Formula  Symmetry  System  Functional  Remark  Surface energy per unit area [J m⁻²]
ScHfGe₄  Amm2  (010) facet, 7.6 Å slab  r2SCAN+SOC  doubtful: it includes the strain energy of another functional's geometry  1.63
ScTiNi  Pnma  (001) facet, 14.7 Å slab  HSE  doubtful: it includes the strain energy of another functional's geometry  1.97
BaSrPt  F-43m  (110) facet, 5.3 Å slab  sX-LDA  doubtful: it includes the strain energy of another functional's geometry  0.48
Y₂PdAs₂  P6₃mc  (10-10) facet, 3.7 Å slab  r2SCAN+D3(BJ)  -  1.56
La5NS4  R-3m  (11-20) surface, 4.0 Å film  HISS  doubtful: it includes the strain energy of another functional's geometry  1.00
Cs₂PdTe₂  Immm  (100) facet, 4.1 Å slab  r²SCAN  -  0.41
KAsF₆  C2/m  (010) facet, 11.5 Å slab  r²SCAN  -  0.09
MnNi₅  Cmmm  (100) facet, 5.2 Å slab  GGA-PBEsol  -  2.71